Computed values

tetragonal Sc2OsSn (P4/mmm, #123); r2SCAN; theoretical VBM–CBM gap: 0.00 eV
orthorhombic V6Mo5Ir (Immm, #71); r2SCAN; elongation ratio of the Wulff shape: 1.02; flatness of the crystal's equilibrium form: 1.01; weighted surface energy of the Wulff shape: 3.12 J m-2; formation energy ΔEf for a 5 nm crystallite: 0.076 eV/atom; equilibrium morphology sphericity: 0.95
orthorhombic MgSiAsP (I212121, #24), (012) surface; r2SCAN; surface energy σ: 0.82 J m-2
CrB-type NiB, (130) surface, spin polarisation off; r²SCAN+rVV10; work function Φ: 5.39 eV